DFT-PBE run on BW in P-6m2 finished: crystallographic density Dx = 14.01 g/cm³, formation energy with respect to competing phases = 456 meV/atom, E_coh per atom = 7.24 eV atom⁻¹, D(EF) = 0.88 per eV per atom [experiment: BW (tetragonal, I41/amd): cohesive energy 7.73 eV per atom (atomization energy from thermochemical data at 298 K); BW (α, MoB type, I41/amd): density 15.3 g/cm³]
DFT-r2SCAN run on Mn2PtRh in I4/mmm finished: maximum atomic magnetic moment μ_max = 3.91 μB, magnetization = 0.00 T, absolute spin polarisation at the Fermi level = 0.0 %, energy by which FM order is favored over the best competing order = -12 meV per magnetic atom
r²SCAN+rVV10 run on SrBi2Se4 in I-42d finished: V/N = 28.9 Å³/atom
DFT-r2SCAN run on F4LiMn in P21/c finished: calculated band gap = 1.79 eV
DFT-r2SCAN run on CuF4O2Sr3 in P4/mmm finished: net spin moment = 0.00 μ_B/atom
DFT-r2SCAN run on C6FeMg2N6 in P-31m finished: crystallographic density Dx = 2.21 g/cm³, formation energy with respect to competing phases = 191 meV/atom, E_coh per atom = 5.73 eV atom⁻¹
r²SCAN+rVV10 run on FeNbS3 in P21/m finished: maximum atomic magnetic moment μ_max = 2.69 μB, magnetization = 0.00 T, absolute spin polarisation at the Fermi level = 0.0 %, energy by which FM order is favored over the best competing order = -116 meV per magnetic atom
DFT-r2SCAN run on BeF4O4P2 in I4122 finished: optical permittivity ε_opt = 1.47
DFT-PBE run on Ni3Ti in R-3m finished: E_form = -0.49 eV atom⁻¹ [experiment: Ni3Ti (DO24, P63/mmc): formation enthalpy -140 kJ/mol]
DFT-r2SCAN run on O6Rh2Y in P-31m finished: crystallographic density Dx = 5.91 g/cm³, formation energy with respect to competing phases = 94 meV/atom, E_coh per atom = 5.21 eV atom⁻¹
DFT-PBE run on CrI3Rb in P63/mmc finished: maximum atomic magnetic moment μ_max = 3.67 μB, magnetization = 0.24 T, absolute spin polarisation at the Fermi level = 100 %, energy by which FM order is favored over the best competing order = 9 meV per magnetic atom
DFT-r2SCAN run on CuNiO2 in C2/m finished: crystallographic density Dx = 6.58 g/cm³, E_coh per atom = 4.44 eV atom⁻¹
DFT-r2SCAN run on GaGe2La2 in P4/mbm finished: E_form = -0.80 eV atom⁻¹
HSEsol run on Br6Cs2HgPd in I4/mmm finished: V/N = 33.9 Å³/atom
DFT-r2SCAN run on F4FeLi in P2/c finished: maximum atomic magnetic moment μ_max = 3.94 μB, magnetization = 0.00 T, energy by which FM order is favored over the best competing order = -19 meV per magnetic atom
DFT-r2SCAN run on AuNaSb in Pnma finished: crystallographic density Dx = 8.01 g/cm³, E_coh per atom = 2.76 eV atom⁻¹, D(EF) = 0.44 per eV per atom